First-principles data

Crystal & Space group & System & Theory & Remark & Result & measured \\
\hline
Ge2SSe & Pmn21 & neutral Se-on-S antisite, 32-atom cell, from the pure elements & DFT-LDA & doubtful: it includes the strain energy of another functional's geometry & E_f 0.21 eV & - \\
AgPAsI & Pmm2, No. 25 & (110) surface plane, 11.0 Å film & DFT-LDA & doubtful: it includes the strain energy of another functional's geometry & E_surf -0.05 J m-2 & - \\
ordered Ge₁.₅Si₁.₅N₄ & R3, No. 146 & aluminum on the silicon site, 1 in 6 & DFT-LDA & - & net magnetic moment of the simulation cell (spin only) 1 Bohr magnetons; largest local magnetic moment (spin contribution) 0.131 Bohr magnetons & - \\
BiSb₃Se₂Te₄ & Cm, No. 8 & isolated sheet, 1 layer & PBE+D3(BJ) & - & average electron effective mass 0.10 m_e & - \\
ordered In₁.₅Ga₀.₅O₃ & R3, No. 146 & neutral indium on the gallium site, 40-atom cell & DFT (PBEsol) & - & calculated widest band gap in the vicinity of the Fermi level 1.360 eV; calculated HOMO-LUMO gap 1.360 eV & - \\
In2BrI & Amm2 & - & r2SCAN meta-GGA & - & calculated minimum direct band gap 1.220 eV & - \\
CuPt-ordered In₀.₅Ga₀.₅Sb & R3m, No. 160 & (11-20) surface plane, 4.4 Å film & DFT (PBEsol) & - & calculated band-gap energy 1.12 eV & bulk In0.5Ga0.5Sb (alloy, F-43m): band gap 0.34 eV \\
InAlO₃ & R-3c, No. 167 & - & DFT (PBEsol) & - & calculated band-gap energy 2.09 eV & - \\